Simulation summary

crystal  symmetry  method  energy of mixing from Sn3Ge4 and Si3Ge4 in the C2/m structure [meV/atom]
Sn₃Si₃Ge₈  Cm  DFT (r2SCAN)  30.16